Within PBE, Cs2AgCrCl6 (#164) (uniaxial strain ∥ [11-20]: -2%) is found to have a total magnetic moment per atom of 0.30 μ_B/atom.

Na8Ag6Mn2O9 (#147) was studied in r²SCAN, where its total magnetic moment per atom equals 0.00 μ_B/atom.

Within PBEsol, TiNiAl2 (#139) (uniaxial strain ∥ [001]: +4.5%) is found to have a total magnetic moment per atom of 0.00 μ_B/atom.

brucite-type H2NiO2 (initial symmetry P-3m1) was studied in r²SCAN+rVV10, where its total magnetic moment per atom equals 0.40 μ_B/atom.

Within r²SCAN, CrMnTe2 (#123) is found to have a total magnetic moment per atom of 2.25 μ_B/atom.

VNBr (#65) (at the lattice parameters of TaNBr) was studied in PBE, where its total magnetic moment per atom equals 0.22 μ_B/atom.

Co3Au3Al2 (#69) was studied in optB86b-vdW, where its total magnetic moment per atom equals 0.31 μ_B/atom.

Within vdW-DF-cx, Li2IrO3 (#12) is found to have a total magnetic moment per atom of 0.17 μ_B/atom.

A free-standing 2D crystal of AlVSe2Te2 was studied in PBEsol, where its total magnetic moment per atom equals 0.11 μ_B/atom.

Within AM05, Mn6ZnGeC2 (#123) (+1.5% [001] uniaxial strain, lateral dimensions fixed) is found to have a total magnetic moment per atom of 0.79 μ_B/atom.

Co3PdPt3 (R3) was studied in LAK, where its total magnetic moment per atom equals 1.07 μ_B/atom.

KCa2V3O10 (P4/mmm) was studied in PBE+U, where its total magnetic moment per atom equals 0.00 μ_B/atom.

Mn3Zn2Al (#123) was studied in PBE, where its total magnetic moment per atom equals 1.39 μ_B/atom.

Fe4CoPd (#6) was studied in r²SCAN, where its total magnetic moment per atom equals 2.20 μ_B/atom.

Within PBE+U, Ca2MnSi2O7 (#113) is found to have a total magnetic moment per atom of 0.00 μ_B/atom.

CoRu3Si4 (#6) (at 2 gigapascals) was studied in PBE, where its total magnetic moment per atom equals 0.06 μ_B/atom.

ilmenite-type MnGeO3 (R-3) (at 15 GPa) was studied in HSE06, where its total magnetic moment per atom equals 0.00 μ_B/atom.

Within LDA, CuCl2 (#58) ((010) plane strained biaxially by -3%, remaining dimensions unchanged) is found to have a total magnetic moment per atom of 0.00 μ_B/atom.

CoNiB (#46) was studied in PW91, where its total magnetic moment per atom equals 0.16 μ_B/atom.

Within PBEsol, BaSrFeBiO6 (F-43m) (at 8 GPa) (remark: not the ground state) is found to have a total magnetic moment per atom of 0.29 μ_B/atom.

RuCo3GeSi3 (#146) (-1.5% equibiaxial strain in (0001)) was studied in PBEsol, where its total magnetic moment per atom equals 0.11 μ_B/atom.

Ca4Sc2Mn2O11 (#123) was studied in HSEsol (remark: not the ground state), where its total magnetic moment per atom equals 0.32 μ_B/atom.

Within PBEsol, Pt2Co3Ge2Si3 (#156) is found to have a total magnetic moment per atom of 0.17 μ_B/atom.

L10 NiPd (#123) (shear strain of +2.4% between the [100] and [001] directions) was studied in PBE, where its total magnetic moment per atom equals 0.52 μ_B/atom.